First-principles data

## (110)-oriented silicon with hydrogen surface termination outside the reaction site, band of the rock of SiH3 bonded to Si (mixed with the motion of the slab's own bonds; 2 modes per cell) at the reacting site after the step SiH3Cl(g) → SiH3* + Cl* (at two bonded surface atoms (bare Si and bare Si)), 1.3 nm² cell
rev-vdW-DF2 results
remark: the product may have lower forms
intensity-weighted average harmonic wavenumber: 516 1/cm

## a-SiO<sub>2</sub> after densification, one HCl molecule, at one cell's bottleneck, in a ring of 9 Si and 9 O atoms, centred 1.99 Å from the nearest atom of the undisturbed glass, closest contact H to O 1.51 Å
transition-state theory on r2SCAN+rVV10 results
remark: not checked against measurements; the glass is a bond-switching model; for the intact gas, which may also react with the glass; the top is approximate, as no saddle converged; uncertain by an order of magnitude or more; a real film may be far more permeable
log10 permeability coefficient (mol m⁻¹ s⁻¹ Pa⁻¹) for that cell at 25 °C, dilute gas: -54.6
log10 permeability coefficient (mol m⁻¹ s⁻¹ Pa⁻¹) for that cell at 200 °C, dilute gas: -40.4
log10 permeability coefficient (mol m⁻¹ s⁻¹ Pa⁻¹) for that cell at 400 °C, dilute gas: -33.1
log10 permeability coefficient (mol m⁻¹ s⁻¹ Pa⁻¹) for that cell at 900 °C, dilute gas: -25.7

## bare monoclinic HfO2(-111), Si atom (bonded to 2 N and 2 C) of intact adsorbed SiMe2(NMe2)2, coverage 0.76 per nm²
PBEsol ΔSCF on r2SCAN+rVV10 geometries results
remark: its lab check passed, but had no case like this; at best metastable, as a reacted form is lower
Si 2p3/2 core-level binding energy (CLBE, from the surface's pre-adsorption vacuum level, aligned to one measured peak): 106.71 eV

## interstitial O in amorphous InGaZnO4, at a site where it rests at charge 0 as a peroxide ion, with O bonded to Ga at 1.84 Å, In at 2.18 Å, and O bonded to Zn at 1.98 Å, Zn at 2.02 Å, Fermi level at the conduction band minimum, against ½O2
HISS results
remark: a learned potential made the glass; not checked against measurements, and a related check on crystals missed; a single hole may be bound too weakly; one site in one model
E<sub>form</sub>, charge state -1: -0.01 eV

## the reaction N2H4* → NH2NH* + H* on Ru(0001) precovered with 1.9 acac per nm², 1.59 nm² cell, acac: acetylacetonate
optB88-vdW//rev-vdW-DF2 results
remark: the same calculation in rev-vdW-DF2 missed its lab check on clean surfaces' barriers; the barrier may be far too high, as the path may not begin at the reactant's lowest pose
energy barrier for the surface reaction from the adsorbed initial state: 1.53 eV
reverse activation energy relative to the separately adsorbed products: 1.42 eV

## the reaction Mo(CH2CHCH)Cp(CO)2* → MoCp(CO)2* + CH2CHCH* on Mo(110)
optB88-vdW//rev-vdW-DF2 results
remark: this method puts whole depositions too far uphill
ΔE<sub>r</sub> (each adsorbed species calculated separately): -0.56 eV

## TiO<sub>2</sub> glass, one He atom, at one cell's bottleneck, centred 1.77 Å from the nearest atom of the undisturbed glass, closest contact He to O 2.03 Å
rev-vdW-DF2 on r2SCAN+rVV10 geometries results
remark: not checked against measurements; a learned potential made the glass; what the saddle joins is unconfirmed; the barrier is only a lower bound for its path
permeation activation energy E<sub>P</sub> (maximum along the most favorable pathway through the glass, measured from the free gas): 1.33 eV
E<sub>TS</sub> − E<sub>min</sub> for diffusion (TS: highest point of the easiest path through the glass, min: lowest-energy site): 1.16 eV